D022 TiAl3 [I4/mmm] by r²SCAN+SOC => density of states within about 0.4 eV of the Fermi energy 0.419 states/eV per atom
Pd2MoGe3(010) [Pmc21, no. 26], t_film = 9.3 Å by r²SCAN => avg. NN distance rNN 2.504 Å, slab thickness between the outermost nuclei 8.132 Å, shortest interatomic contact 2.475 Å
GaCoMn(100) [I4mm, no. 107], t_film = 7.4 Å by GGA-PBEsol => computed band-gap energy 0.00 eV
NiYP [P63/mmc, no. 194], neutral phosphorus vacancy, 36-atom cell, chemical potentials of the pure elements by MACE-MPA-0 (machine-learned potential) => defect formation energy 4.21 eV
MgY4Ga3 [P4/mmm], Zn substituting for Mg, 1 in 4 by r²SCAN => substitution energy -0.77 eV
Zr2AgAl [I4/mmm], (100) surface, 6.4 Å film by r²SCAN => avg. NN distance rNN 2.935 Å, slab thickness between the outermost nuclei 4.301 Å, shortest interatomic contact 2.901 Å
TiAlO3 [Pnma] by SCAN+rVV10 => largest atomic spin magnetic moment 0.922 Bohr magnetons
AgCoRuNb [Pmmm, no. 47] by optB86b-vdW (remark: doubtful: the average over energy may be far from the value at the Fermi level itself, and can even change the other way) => spin polarization ratio near the Fermi energy -41.28 %
ordered NbW0.5Mo0.5 [P4/mmm, no. 123], neutral antisite tungsten on the molybdenum sublattice, simulation box of 32 atoms by GGA-PBEsol => density of states within about 0.4 eV of the Fermi energy 0.644 states/eV per atom
Nb2Zr3N5(100) [C2/m, no. 12], t_film = 9.2 Å by GGA-PBEsol => γ_surf 2.80 J/m^2
Y3Au4Ga2 [C2/m], (010) surface, 9.0 Å film by GGA-PBEsol => density of states within about 0.2 eV of the Fermi energy 0.608 states/eV per atom
AgMg2BaSi [Fmm2, no. 42] by PET-MAD-S 1.6 (machine-learned potential) => mean atomic volume 25.2 A^3/atom